{"compound": "diamond cubic Si", "space_group": "Fd-3m", "system": "Se_Si-Bi_Si complex, charge 0, spin 1/2, about C3v symmetry, nucleus: Se with 3 Si at 2.42 to 2.44 Å and 1 Bi at 3.16 Å, part of the defect, 2.42 Å from the atom with the most spin", "method": "HSE", "remark": "probably depends on the cell's size; the isotropic part lacks core polarization; in a test radical the isotropic part was over 25% off the all-electron value", "selenium-77 isotropic hfcc [MHz]": 871, "axial part b of the ⁷⁷Se hyperfine interaction (A∥ = a_iso + 2b) [MHz]": 22.3}